DFT results

Crystal  Space group  System  Theory  Remark  Al 2p ΔBE (initial state, defective minus perfect crystal, 2-atom average at 2.7 Å from the defect center) [eV]  Al 2p E_B(defective) − E_B(pristine) in the initial-state picture for an atom 2.8 Å from the defect centre [eV]  Al 2p ΔBE (initial state, defective minus perfect crystal, 2-atom average at 4.0 Å from the defect center) [eV]  Al 2p ΔBE (initial state, defective minus perfect crystal, 2-atom average at 4.3 Å from the defect center) [eV]
wurtzite aluminum nitride  P6_3mc  Be replacing Al paired with Y replacing Al, charge -1  DFT-r2SCAN  such values missed their lab check, which had only other elements  -0.65  -0.62  -0.53  -0.55